DFT results

At the DFT-r2SCAN level, orthorhombic Zr₃OsCu [Cmcm, No. 63] shows a real relative permittivity (n² − k²) at 633 nm of 0.09 and an absorptive part ε2 of the complex permittivity for 633 nm light of 24.

According to DFT-r2SCAN, rhombohedral LaPt₄Ga₂Al [R3̄m, No. 166] has a real relative permittivity (n² − k²) at 633 nm of -10 and an absorptive part ε2 of the complex permittivity for 633 nm light of 19.

At the DFT-r2SCAN level, cubic Ag₂ZrIn [Fm3̄m, No. 225] shows a real relative permittivity (n² − k²) at 633 nm of 2.4 and an absorptive part ε2 of the complex permittivity for 633 nm light of 14.

According to DFT-r2SCAN, tetragonal Ti₂Pt₂Cu₂ZnAl [P4̄m2, No. 115] has a real relative permittivity (n² − k²) at 633 nm of -0.20 and an absorptive part ε2 of the complex permittivity for 633 nm light of 21.

At the DFT-r2SCAN level, monoclinic Ca₈AuGa₂ [C2/m, No. 12] shows a real relative permittivity (n² − k²) at 633 nm of -5.7 and an absorptive part ε2 of the complex permittivity for 633 nm light of 12.

At the DFT-r2SCAN level, orthorhombic Sr₂Pd₂Ga [Fdd2, No. 43] shows a real relative permittivity (n² − k²) at 633 nm of -6.5 and an absorptive part ε2 of the complex permittivity for 633 nm light of 11.

According to DFT-r2SCAN, orthorhombic Ca₂IrB₁₀ [Pbam, No. 55] has a real relative permittivity (n² − k²) at 633 nm of 10 and an absorptive part ε2 of the complex permittivity for 633 nm light of 8.3.

At the DFT-r2SCAN level, CaBe2Ge2-type SrPt₂As₂ shows a real relative permittivity (n² − k²) at 633 nm of -5.0 and an absorptive part ε2 of the complex permittivity for 633 nm light of 10.